[r2SCAN+rVV10] amorphous SiO2 with 4.1×10¹⁴ OH/cm², reaction O-H* + MoO2Cl2 → O-MoO2Cl* + HCl at a full inhibitor layer of butyltrihydroxysilane (bound by Si(nBu)(OH)3 + H* → SiC4H11O2* + H2O; 2.8 per nm²), slab cell with a surface area of 1.45 nm² (remark: not checked against measurements; one patch of a glass that a learned potential made; the separated products may be too high; the slab has a lower form): E(separated products) − E(separated reactants) = 0.38 eV
[PBE0-D3(BJ)//ωB97X-D3(BJ)] gas-phase dissociative electron attachment e⁻ + Mo(NtBu)2(NMe2) → Mo(NtBu)(NMe2)⁻ + NtBu (remark: not checked against measurements): thermodynamic threshold energy at 0 K = 4.06 eV
[PBEsol (partly with r2SCAN force constants) + T-matrix and Boltzmann transport] cubic BAs in F-43m, F on the As site (F_{As}), charge state 0, optimized geometry with off-center F, 1E20 defects/cc (remark: the same calculation in r2SCAN missed its lab check; from a small supercell, whose images affect the defect strongly): mode-averaged phonon scattering rate at 1.5 THz due solely to defect-induced mass disorder = 0.13 ns⁻¹, mode-averaged phonon scattering rate at 2 THz due solely to defect-induced mass disorder = 0.40 ns⁻¹, mode-averaged phonon scattering rate at 3 THz due solely to defect-induced mass disorder = 2.0 ns⁻¹, mode-averaged phonon scattering rate at 4 THz due solely to defect-induced mass disorder = 7.8 ns⁻¹, mode-averaged phonon scattering rate at 6 THz due solely to defect-induced mass disorder = 46 ns⁻¹, mode-averaged phonon scattering rate at 8 THz due solely to defect-induced mass disorder = 51 ns⁻¹
[detailed balance with unit sticking on optB88-vdW//rev-vdW-DF2] Al(CH2CHCH2)I2(ads) on RhAl(110) with Al/Rh termination (remark: the same calculation in rev-vdW-DF2 missed its lab check on binding energies; some starts fell apart, so it may be short-lived): lg(k_des/s⁻¹) at T = 200 °C = -16.7, lg(k_des/s⁻¹) at T = 300 °C = -10.5, lg(k_des/s⁻¹) at T = 400 °C = -6.2
[HISS] SiO2 on Si(110), Si dangling bond (backed by three Si, a centre of the Pb family) with added F near the interface, Si side of interface 2, d = 0.8 Å (remark: one site in one model; the site was built around H, so may be tight; a lower structure may be missing; not checked against measurements): binding energy Eb referenced to an isolated F atom, positive for a bound state, with the defect charge unchanged at 0 = 5.46 eV, E_bind (isolated F atom reference, EF = E_VBM(Si), > 0 if bound) = 5.22 eV, binding energy relative to an isolated F atom with the Fermi level at Si midgap (positive = bound) = 5.46 eV, dissociation energy to release a free F atom with the Fermi level at the CBM of Si (positive if bound) = 5.46 eV
[ωB97M-V//ωB97X-D3(BJ)] the gas-phase ion-pair formation e⁻ + BMeBr2 → BMeBr⁺ + Br⁻ + e⁻ (remark: not checked against measurements): thermodynamic threshold energy at 0 K = 7.65 eV
[rev-vdW-DF2] O_S in freestanding 1L MoS2 (2H phase, biaxial strain ε = +2%) (remark: not checked against measurements): zero-charge formation energy from gaseous O2 and α-S = -1.12 eV
[HSE06 on r2SCAN+rVV10 geometries] polar orthorhombic ZrO2 (space group 29) with cation-site Sr at 3.12% and compensating O vacancies on 1.56% of the O sublattice, (111) epitaxial film, biaxial strain of +1%, alloy modelled by one Zr31SrO63 SQS, spatially uniform switching where the spacer layers turn polar and the polar layers turn into spacers (remark: not checked against measurements): switching barrier Eb = 38.2 meV per formula unit
[DD-RSH-CAM] ordered Ga0.125Al0.875N in Cm, interstitial Co atom (Co_{i}), ordered alloy (remark: a lower state may be missing; a charge may not be stable; a further charge may be stable; this method missed its lab check): lower limit of the stable charge states = -2 e
[r2SCAN+rVV10] polar orthorhombic (Pca21) Hf0.5Zr0.5O2 with Ca on 3.12% of the cation sites and compensating vacancies on 1.56% of the O sites, clamped to the polar phase's (001) plane at +3% biaxial strain, in its own lowest orientation, one quasi-random Zr16Hf15CaO63 cell: Ca effective coordination number = 5.9, average bond length of Ca = 2.324 Å, Hf effective coordination number = 6.4, average bond length of Hf = 2.135 Å, Zr effective coordination number = 6.4, average bond length of Zr = 2.151 Å
[r2SCAN+rVV10] bare Al(111), surface Al atom (bonded to 8 Al, and to O of the adsorbate; 0.3 Å above the adsorbate-free surface's top heavy atom; one of 2 alike) beside intact adsorbed acetic acid, coverage 0.91 per nm²: smallest bonded Al–Al distance = 2.74 Å, length of the longest aluminum–aluminum bond = 3.01 Å, distance from surface Al to the bonded O atom of the adsorbate = 1.80 Å
[DFT-r2SCAN] wurtzite ZnO with Hf on 2.08% of the cation sites and compensating vacancies on 2.08% of the cation sites, stress-free, one quasi-random Zn46HfO48 cell (remark: not checked against measurements): kt2 (electromechanical coupling) = 11.1 %
[transition-state theory on ωB97M(2)//PBE0-D3(BJ)] gas-phase reaction ScCp3 + H2O → ScCp2(OH) + CpH (remark: not checked against measurements; the reactants first form a complex; the barrier from the reactants' complex may be much higher): decadic logarithm of the rate per molecule (s⁻¹) at T = 200 °C with 100 Pa of the co-reactant = 4.0, decadic logarithm of the rate per molecule (s⁻¹) at T = 300 °C with 100 Pa of the co-reactant = 3.8, decadic logarithm of the rate per molecule (s⁻¹) at T = 400 °C with 100 Pa of the co-reactant = 3.7
[LAK on r2SCAN geometries] amorphous In-Ga-Zn-O (In:Ga:Zn = 1:2:1), O atom (neighbours Ga at 1.83 Å (which has 4 O), Zn at 1.95 Å (4 O), Zn at 1.97 Å (4 O); 2.98 Å from the defect) at an O vacancy holding one H (charge -1; as H on metal; the missing O was bonded to 1 In, 1 Ga and 1 Zn; nearest metals Ga at 1.7 Å, In at 2.1 Å, Zn at 2.5 Å, Ga at 2.9 Å and Ga at 3.1 Å) (remark: such values missed their lab check; a learned potential made the glass; it may ionize in a larger cell; metals trap two of the electrons, and in HSE06 such forms are almost never as stable as charge +1): electric quadrupole coupling constant C_Q of the O-17 nucleus = 5.14 MHz, electric field gradient asymmetry parameter = 0.34
[transition-state theory on r2SCAN+rVV10] amorphous Al2O3 with 7.2 OH per nm², reaction [C6H5O]* + MoCl5 → Cl* + [C6H5O]MoCl4 at a full inhibitor layer of phenol (bound by phenol + OH* → C6H5O* + H2O; 3.6 per nm²), less one molecule per cell,, 1.11 nm² cell, gas at 10 Pa (remark: not checked against measurements; from a constrained structure, not a true saddle; one patch of a glass that a learned potential made; the products lie above the transition state; the slab has a lower form; with estimated vibrations): Arrhenius parameter Ea for the rate constant from the adsorbed state at 400 °C = 1.04 eV, log10 of the first-order pre-exponential factor for reaction of the adsorbed species in s⁻¹ at 400 °C = 13.2, log k (base 10, k in s⁻¹) for the surface reaction from the adsorbed state at 400 °C = 5.4, log10 of the reaction probability per impingement at T = 400 °C = -2.4
[transition-state theory on rev-vdW-DF2//r2SCAN+rVV10] bare Ru(0001), reaction Ti(NMe2)4 → C8H23N4Ti* + H* (by C-H scission; Ti(NMe2)4 = tetrakis(dimethylamido)titanium) at a full inhibitor layer of acetic acid (bound by AcOH → C2H3O2* + ½ H2; 7.6 per nm²), 1.57 nm² cell, gas at 10 Pa (remark: not checked against measurements; from a constrained structure, not a true saddle; the inhibitors move aside, over an unknown barrier; with estimated vibrations): Arrhenius parameter Ea for the rate constant from the adsorbed state at 250 °C = 4.10 eV, log k (base 10, k in s⁻¹) for the surface reaction from the adsorbed state at 250 °C = -31.3, log10 of the reaction probability per impingement at T = 250 °C = -46.8
[ωB97X-D3(BJ)] gaseous Ru(allyl)(CO)3, name: (allyl)tricarbonylruthenium: zero point energy (ZPE) = 2.628 eV
[CCSD(T)//ωB97X-D3(BJ)] electron-attachment-induced fragmentation of vapor-phase InCl(OH)2 into In(OH)2⁻ and neutral Cl (remark: not checked against measurements): thermodynamic threshold energy at 0 K = 1.32 eV
[DFT-r2SCAN] amorphous In-Ga-Zn-O (In:Ga:Zn = 10:1:1), H atom (neighbours In at 1.87 Å (which has 4 O), In at 1.95 Å (4 O); nearest O at 2.76 and 2.82 Å) at an O vacancy holding one H (charge 0; as H on metal; the missing O was bonded to 4 In; nearest metals In at 1.9 Å, In at 2.3 Å, Zn at 2.6 Å, In at 2.8 Å and In at 2.9 Å) (remark: not checked against measurements; a learned potential made the glass; it may ionize in a larger cell; this form is never the stable one in HSE06): isotropic hyperfine constant A_iso of ¹H = 29.9 MHz, ¹H hyperfine coupling tensor principal component (smallest in magnitude) = 28.0 MHz, A_mid(¹H) (hyperfine principal value of intermediate magnitude) = 28.4 MHz, strongest principal hyperfine coupling to the hydrogen-1 nucleus = 33.4 MHz
[PBEsol ΔSCF on r2SCAN+rVV10 geometries] uncovered (111) face of rhodium, N atom (in C4H12N2Si; bonded to 2 C and Si, and to Rh of the surface) of reacted SiH2(NMe2)2 (split into C4H12N2Si (on Rh) and 2 × H (on Rh)), at a coverage of 1.01/nm² (remark: its lab check passed, but had no case like this; other products may be lower): N 1s BE (vs. EF, one-point calibration to experiment) = 399.03 eV
[RPBE//rev-vdW-DF2] reaction Ti(CH3CH(CH2)CH3)Br3* + H* → TiBr3* + CH3CH(CH3)CH3* on Al-terminated γ-TiAl(110) (remark: a much lower path may exist): ΔE‡ from the separately adsorbed reactants = 1.06 eV
[harmonic transition-state theory on optB88-vdW//rev-vdW-DF2] C2H2(ads) → CHC(ads) + H(ads) on the Ni(111) surface (remark: the same calculation in rev-vdW-DF2 missed its lab check on barriers): base-10 logarithm of the forward reaction rate constant in s⁻¹ at 200 °C = 2.4, base-10 logarithm of the forward reaction rate constant in s⁻¹ at 300 °C = 4.4, base-10 logarithm of the forward reaction rate constant in s⁻¹ at 400 °C = 5.8, log10 kb (s⁻¹ per site, unit coverages) at 300 °C = 6.5, log10 of the reaction probability per incident gas molecule at 300 °C = 0.0
[DFT-HSE06] LaRhSn in P-62m, r2SCAN lattice parameters and atomic positions: ρ₀λ product along a (constant mean free path approximation) = 21.6 ×10⁻¹⁶ Ω m², ρ₀λ product along c (constant mean free path approximation) = 17.7 ×10⁻¹⁶ Ω m², resistivity-mean free path product ρλ in the constant-λ approximation (from the orientationally averaged conductivity) = 20.1 ×10⁻¹⁶ Ω m²
[PBEsol + Boltzmann transport with a constant mean free path] Nb3In in Pm-3n, r2SCAN structure (remark: the same calculation in r2SCAN missed its lab check; the lattice has imaginary phonons at 295 K in one or more functionals; the mean Hall coefficient's sign depends on the scattering that is assumed): weak-field ordinary Hall coefficient at 295 K = -0.708 ×10⁻¹⁰ m³/C